DFT results

| Formula | Functional | Distance to the nearest Au atom (at the easiest hop's saddle) [Å] | Height above the clean surface's outermost atom (at the easiest hop's saddle) [Å] | Bader charge (at the easiest hop's saddle) [e] | Magnitude of its Hirshfeld spin moment (at the easiest hop's saddle) [μB] |
|---|---|---|---|---|---|
| a single Ru adatom on Au(111) under 3% of biaxial compression | r²SCAN+rVV10 | 2.63 | 1.97 | 0.47 | 2.91 |